First-principles data

rhombohedral MoSe$_2$ [No. 160], carriers: electrons
functional: a model fitted to full electron-phonon transport (PBEsol, on bands fitted to HSE06's, with spin-orbit coupling)
remark: not converged
n-type PF_max (averaged over directions, model fitted to full electron-phonon matrix elements): 43 μW/(cm K²)